Benchmark for ZnS (R3m)

Lattice constant c: calculated: LDA 27.55 Å | experiment: 28.08 Å (9R, hexagonal axes)
Lattice constant a: calculated: LDA 3.734 Å | experiment: 3.82 Å (9R)